Calculated properties

Li2MgBr4 (Cmmm) was studied in DFT (LDA), where its formation energy equals -1.9 eV/atom.
niobium hafnium carbide (Nb2Hf2C3) (No. 160) was studied in MACE-MPA-0 (machine-learned potential), where its elastic constant C11 equals 406.8 GPa, its elastic constant C12 equals 137.8 GPa, its elastic constant C13 equals 134.2 GPa, its elastic constant C33 equals 352.1 GPa and its elastic constant C44 equals -18.10 GPa.